Simulation summary

compound, system, method, remark, result
the gas-phase reaction SiCl3(CH2CH2CH3) + cyclo[OSiH2OSiH2] → SiCl2(CH2CH2CH3)(OSiH2OSiH2Cl), second reactant: a molecular model of a siloxane ring of two Si; surface modeled: silica, transition-state theory with Eckart tunneling on ωB97M-V//ωB97X-D3(BJ), not checked against measurements, log10 of the per-collision reaction probability at 100 °C in the high-pressure limit -10.3; log10 of the per-collision reaction probability at 200 °C in the high-pressure limit -9.4; log10 of the per-collision reaction probability at 300 °C in the high-pressure limit -8.8; log10 of the per-collision reaction probability at 400 °C in the high-pressure limit -8.4
vacant O site in amorphous In–Ga–Zn oxide (In:Ga:Zn = 2:1:2), "structure 3, 161 atoms per cell, EF = EC, μ = ½E(O₂)", HISS, a learned potential made the glass; not checked against measurements, "E_form,min + E_mig (long-range), charge +2 4.28 eV"